Computed values

free-standing (110) film of 10 cation layers cut from zinc blende (F-43m) GaN, Miller indices referred to a 4.5 × 4.5 × 4.5 Å cell, clean surface; one-shot HSE06 on r2SCAN+rVV10 orbitals and geometries (remark: this method missed its lab check; the k-mesh can miss a band edge); ionisation energy (from the bulk band edge, mean of both faces) 6.68 eV
interstitial H near the interface of nitrided SiO2 on 4H-SiC(11-20), 3.8 Å into the 4H-SiC from interface 2, bonded to 1 C + 1 Si at charge +1, bonded to 3 Si at charge -1; HSE06 hybrid DFT (remark: one site in one model; this method missed its lab check; includes rebonding); mass-weighted displacement ΔQ between the charge states (+1/-1) 3.1 amu^½ Å
Al2LaGe2 in P-3m1, after r2SCAN structural relaxation; r2SCAN + Boltzmann transport with a constant relaxation time (remark: this method missed its lab check on Hall coefficients for a constant mean free path; so anisotropic that a polycrystal's value can lie far from the mean); ordinary weak-field Hall coefficient at 295 K (negative if electron-like) (field along a) -2.33 ×10⁻¹⁰ m³/C; ordinary weak-field Hall coefficient at 295 K (negative if electron-like) (field along c) -1.67 ×10⁻¹⁰ m³/C; ordinary weak-field Hall coefficient at 295 K (negative if electron-like) (averaged over directions) -2.11 ×10⁻¹⁰ m³/C
rock-salt MgO, P atom occupying an O lattice site, defects of charge -1 at 1 × 10²⁰ cm⁻³, no scattering by free electrons or holes; PBEsol (partly with r2SCAN force constants) + T-matrix and Boltzmann transport (remark: the same calculation in r2SCAN missed its lab check on dopants that give free carriers; the defect's scattering is probably a little low); lattice thermal conductivity at 300 K (with only the defect's force-constant change) 37.8 W/(m K)
CaSi in Cmcm, 0.2 at.% Ca-rich; PBEsol + transition-state theory with r2SCAN vibrations (remark: the same calculation in r2SCAN missed its lab check on diffusion in compounds; a lower path may exist); Arrhenius activation energy at 300 °C of the net-transport (not tracer) diffusivity of whole formula units (along c) 1.68 eV; log10 of the net-transport (not tracer) diffusivity of whole formula units in cm²/s at 100 °C (along c) -26.3; log10 of the net-transport (not tracer) diffusivity of whole formula units in cm²/s at 300 °C (along c) -18.3; log10 of the net-transport (not tracer) diffusivity of whole formula units in cm²/s at 400 °C (along c) -16.1
bare Ru(0001), Cl atom (in CH3AlCl; bonded to Al, and to Ru of the surface) of reacted AlMeCl2 (split into CH3AlCl (on Ru) and Cl (on Ru)), coverage 0.99 per nm²; PBEsol ΔSCF on r2SCAN+rVV10 geometries (remark: its lab check passed, but had no case like this; other products may be lower); core-level Cl 2p3/2 binding energy (from the Fermi level, calibrated to one measured line) 198.53 eV
gaseous CrF5, name: chromium pentafluoride; ωB97M-V without VV10//ωB97X-D3(BJ) (remark: not checked against measurements); mean static electronic polarizability 6.43 Å³
amorphous In-Ga-Zn oxide (In:Ga:Zn = 3:1:2), O atom (bonded to 3 In and 1 Zn at 2.05 to 2.28 Å), defect-free, quenched sample 6; r2SCAN meta-GGA (remark: such values missed their lab check; a learned potential made the glass); quadrupole coupling C_Q of ¹⁷O 2.13 MHz; field-gradient asymmetry η 0.08
(101)-oriented alpha-cristobalite SiO2 with 4.9 Q3 Si-OH surface sites per nm², band of the Si-O stretch of OH bonded to Si (mixed with the motion of the slab's own bonds; one mode per cell) at the reacting site before the step O-SiH3* + H2O → O-SiH2(OH)* + H2 (earlier: SiH3(NiPr2) binds at O-H and loses NiPr2 as HNiPr2), 1.6 nm² per periodic cell; rev-vdW-DF2 (remark: not checked against measurements); infrared intensity (per cell, field normal to the surface) 23 km/mol
elementary step CCC* → C2* + C* on NiSi2(111) with Si termination; optB88-vdW//rev-vdW-DF2 (remark: the same calculation in rev-vdW-DF2 missed its lab check; the surface itself rearranges); activation barrier from the adsorbed reactant 1.68 eV
a free-standing (010) film of 6 cation layers cut from monoclinic (P21/c) Hf0.5Zr0.5O2, Hf and Zr in alternate planes, 1×2 cell, bare; r2SCAN+rVV10 (remark: not checked against measurements; the k-mesh can miss a band edge); ionisation energy (mean of both faces) 8.25 eV; electron affinity (mean of both faces) 4.14 eV; calculated band gap (counting any surface states) 4.12 eV
one Mg atom on a free-standing GaS monolayer missing one S atom from its upper face, at the first-order saddle point of the penetration path; r2SCAN+rVV10; deformation energy of the sheet 4.19 eV